{"compound": "InAl2Sb3", "space_group": "P3m1", "method": "GGA-PBEsol", "stiffness matrix element C13 [GPa]": 27.77, "stiffness matrix element C33 [GPa]": 94.64, "stiffness matrix element C44 [GPa]": 22.78, "Poisson's ratio from the Hill-averaged bulk and shear moduli": 0.279, "empirically estimated Vickers hardness [GPa]": 3.897, "longitudinal wave speed c_L in a polycrystal [km/s]": 4.205}